monoclinic Mn9W2Sc [C2, no. 5] was studied in DFT-r2SCAN, where its electrons per atom (filled shells, Sc 3d) equals 2.0, its band centre from the Fermi level (filled shells, Sc 3d) equals -1.96 eV, its electrons per atom (filled shells, W 5d) equals 5.2, its band centre from the Fermi level (filled shells, W 5d) equals -2.15 eV, its electrons per atom (filled shells, Mn 3d) equals 5.7 and its band centre from the Fermi level (filled shells, Mn 3d) equals -3.02 eV. C16H17BrN2O4 [P-1] was studied in r2SCAN+rVV10, where its mean Bader charge (C) equals 0.39 e, its mean Bader charge (H) equals 0.06 e, its mean Bader charge (O) equals -1.17 e, its mean Bader charge (N) equals -1.28 e and its mean Bader charge (Br) equals -0.16 e. Within DFT-HSE06, monoclinic FeBi4S7 [C2/m, no. 12] is found to have an electron effective mass of 0.24 m_e. Sc4C2F3 [P-3m1] was studied in r2SCAN+rVV10, where its plasma frequency equals 2.94 eV, its rms Fermi velocity equals 3.86 ×10⁵ m/s, its resistivity times mean free path equals 22.6 ×10⁻¹⁶ Ω m², its lowest plasma frequency equals 0.38 eV, its highest plasma frequency equals 3.60 eV and its resistivity times mean free path along best axis equals 15.2 ×10⁻¹⁶ Ω m².